formula; symmetry; case; method; remark; result
V2Ga4O9; P-3c1; -; r²SCAN+U; -; "calculated Kane energy of the transition across the least direct gap 0.00 eV; calculated height of the onset of absorption above the band gap 1.24 eV; birefringence at 589 nm 0.087; refractive index at 589 nm 2.20"
langasite-type TaAl3Sr3Si2O14; -; gap: HSE06, wavelength: 470, thickness: 500; r²SCAN; -; calculated Kane energy of the transition across the least direct gap 1.04 eV
Ti2ErNaO6; Pmn21; gap: HSE06, wavelength: 589, thickness: 500; r²SCAN; 4f levels left out; calculated Kane energy of the transition across the least direct gap 0.45 eV
Bi6TiO8(PO4)2; C2; -; r²SCAN; -; calculated Kane energy of the transition across the least direct gap 0.05 eV